Simulation summary

According to r2SCAN on r2SCAN+rVV10 geometries, an F atom (bonded to Xe, and to Al of the surface) of intact adsorbed XeF2 on F-terminated amorphous Al2O3 (7.2 F nm⁻²) (coverage 0.90 per nm²) (remark: one small patch, and a learned potential made the glass; the surface is metastable, as it has a lower form; at best metastable, as a reacted form is lower) has a Bader charge of F (ground state) of -0.72 e. According to r2SCAN on r2SCAN+rVV10 geometries, an F atom (bonded to Al of the surface) of reacted hexafluorobutadiene (split into 2 × F (on Al) and C4F4 (on Al and Ni)) on bare NiAl (110) substrate (coverage 1.08 per nm²) (remark: other products may be lower) has a Bader charge of F (ground state) of -0.86 e, a Bader charge of F (with the core hole, counting its charge) of -0.07 e and an adsorbate's gain of Bader electrons with the core hole (which overstates the charge transfer) of 0.31. According to r2SCAN on r2SCAN+rVV10 geometries, an F atom (bonded to Si of the surface) of reacted MoF6 (split into CH3F5Mo (with CH3 from the slab, with no bond to the surface) and F (on Si)) on amorphous SiO2 with 2.1 OSiMe3 and 2.1 OH per nm² (coverage 0.69 per nm²) (remark: one small patch, and a learned potential made the glass; the surface is metastable, as it has a lower form; other products may be lower) has a Bader charge of F (ground state) of -0.85 e, a Bader charge of F (with the core hole, counting its charge) of -0.05 e and an adsorbate's gain of Bader electrons with the core hole (which overstates the charge transfer) of 0.24. According to r2SCAN on r2SCAN+rVV10 geometries, an F atom (bonded to 3 Rh of the surface; one of 2 alike) of reacted ClF3 (split into Cl (on Rh) and 3 × F (on Rh)) on bare Rh(111) (coverage 1.01 per nm²) (remark: other products may be lower) has a Bader charge of F (ground state) of -0.62 e, a Bader charge of F (with the core hole, counting its charge) of -0.04 e, an adsorbate's gain of Bader electrons with the core hole (which overstates the charge transfer) of 0.46 and a range of the initial-state F 1s shifts over the like atoms (highest less lowest) of 0.11 eV.